Calculations on BeZn₂O₃ [Cc, #9] with r²SCAN+rVV10 yield a magnetic moment of 0.00 μB/atom.

With DFT-r2SCAN, we obtain for ZrTa2Al4 [I4/mmm] a magnetic moment of 0.00 μB/atom.

With r²SCAN+rVV10, we obtain for Sc10Sn3Sb3 [P-62m] a magnetic moment of 0.00 μB/atom.

Calculations on Ti₂HfAs [P4₂/n, #86] with DFT-PBEsol yield a magnetic moment of 0.00 μB/atom.

With r²SCAN+rVV10, we obtain for Ta₄C₃ [R3m, #160] a magnetic moment of 0.00 μB/atom.

With r²SCAN+rVV10, we obtain for Nb₂NaTeSe₃ [P3m1, #156] (remark: the magnetic order is undecided) a magnetic moment of 0.00 μB/atom.

With r²SCAN+rVV10, we obtain for RuK₂ONBr₅ [Pnma, #62] a magnetic moment of 0.00 μB/atom.

Calculations on MoRbSbO₆ [Ima2, #46] with DFT-HSE06 yield a magnetic moment of 0.00 μB/atom.

With DFT-r2SCAN, we obtain for ytterbium dodecaboride [Fm3̄m, #225] a magnetic moment of 0.00 μB/atom.

Calculations on CdAg₂GeSe₄ [I4̄, #82] with DFT-HSE06 yield a magnetic moment of 0.00 μB/atom.

Calculations on Zn₉Co₃Sc [C2/m, #12] with DFT-r2SCAN (remark: the magnetic order is undecided) yield a magnetic moment of 0.32 μB/atom.

Calculations on CrHg₁₁Mg₄Se₁₆ [I4̄2m, #121] with r²SCAN+rVV10 (remark: the magnetic order is undecided) yield a magnetic moment of 0.12 μB/atom.

With DFT-r2SCAN, we obtain for Ruddlesden–Popper TiSmNaO₄ [P4/nmm, #129] (remark: 4f moments left out) a magnetic moment of 0.00 μB/atom.

With DFT-r2SCAN, we obtain for Zr₈Mg [I4/mmm, #139] a magnetic moment of 0.00 μB/atom.

With DFT-r2SCAN, we obtain for GaFeO₄ [P2₁/c, #14] a magnetic moment of 0.00 μB/atom.

Calculations on MgHfN2 [I41/amd] with DFT-HSE06 yield a magnetic moment of 0.00 μB/atom.

Calculations on KMoN2 [I-42d] with DFT-r2SCAN yield a magnetic moment of 0.00 μB/atom.

With DFT-r2SCAN, we obtain for Ga₄Zn₄Sr₃ [Immm, #71] a magnetic moment of 0.00 μB/atom.

Calculations on Be₈RhMg₆LiSi₁₆P₃₂ [P1, #1] with DFT-r2SCAN yield a magnetic moment of 0.00 μB/atom.

Calculations on Zr₃ScCON₂ [P4/mmm, #123] with DFT-r2SCAN yield a magnetic moment of 0.00 μB/atom.

With DFT-r2SCAN, we obtain for MgCa₂O₃ [P3̄m1, #164] a magnetic moment of 0.00 μB/atom.

With r²SCAN+rVV10, we obtain for LiInO2 [I41/amd] a magnetic moment of 0.00 μB/atom.

With revTPSS, we obtain for La2Ni3Zn [Fmmm] a magnetic moment of 0.00 μB/atom.

With DFT-r2SCAN, we obtain for Rh2InGa [P4/mmm] a magnetic moment of 0.00 μB/atom.

With HSE06+D3, we obtain for Ga₃SiCN₃ [Pmn2₁, #31] a magnetic moment of 0.00 μB/atom.

With r²SCAN+rVV10, we obtain for AuCsI₂Br [I4/mmm, #139] a magnetic moment of 0.00 μB/atom.

With r²SCAN+rVV10, we obtain for TlUF6 [Fm-3m] (remark: the magnetic order is undecided) a magnetic moment of 0.12 μB/atom.

Calculations on Mg4Co4Ge4H [P-42m] with DFT-r2SCAN yield a magnetic moment of 0.00 μB/atom.

With r²SCAN+rVV10, we obtain for BiLiGe₃Te₅ [R3m, #160] a magnetic moment of 0.00 μB/atom.

Calculations on In₃Zr₅Si [P6₃/mcm, #193] with r²SCAN+rVV10 yield a magnetic moment of 0.00 μB/atom.

Calculations on BaP₈ [P1̄, #2] with r²SCAN+rVV10 yield a magnetic moment of 0.00 μB/atom.

With r²SCAN+rVV10, we obtain for PbAgSbTe₃ [P3m1, #156] a magnetic moment of 0.00 μB/atom.